Computed values

* thermal ALD of TiSi2 on Si/Ti-terminated C54-TiSi2(131) (axes a < b < c) from Ti(CH3)2Cp2, then SiH3N(CH3)2, doses: 10 Pa for 2 s then 100 Pa for 10 s, with 5 s purges: a mean-field microkinetic model on optB88-vdW//rev-vdW-DF2 (worse than guessing on published processes) (remark: this model missed its lab check; the model has no sink for the precursor's carbon, so any that stays limits growth; saturation is unsure, as dense layers rebuild the surface; no growth of TiSi2, with solid SiC favoured; that may be false, as this functional puts deposition too far uphill) net growth per cycle of silicon at a deposition temperature of 100 °C 0.00 atoms/nm², net growth per cycle of titanium at a deposition temperature of 100 °C 0.00 atoms/nm²